Computed values

Compound & Symmetry & System & Functional & Remark & Log10 of the vacancies per host atom needed to trap half of the F (100 °C) & Log10 of the vacancies per host atom needed to trap half of the F (400 °C) & Log10 of the vacancies per host atom needed to trap half of the F (800 °C) \\
\hline
hexagonal vanadium nitride (VN) & P-6m2, hexagonal & bound F–vacancy pair, with the vacancy on the V site, & RPBE on rescaled r2SCAN geometries & not checked against measurements & -33.0 & -18.7 & -12.1 \\